1. full-Heusler FeCo2Ge, Cd_Co defect, 1 in 16: PBEsol near-Fermi-level density of states (DOS, window half-width ≈ 0.4 eV) 1.039 states/eV per atom, spin polarization near EF -63.86 %, total spin magnetic moment of the cell 41.93 μB, largest single-site spin moment (m_max) 2.816 μB
2. Mn3Fe4 (space group R3m), Ru_Fe defect (site 1 of 4), 6.25% Ru: PBEsol (remark: not the ground state; doubtful: the cells may be in different spin or electronic states, so their differences needn't come from the stated change) near-Fermi-level density of states (DOS, window half-width ≈ 0.4 eV) 1.294 states/eV per atom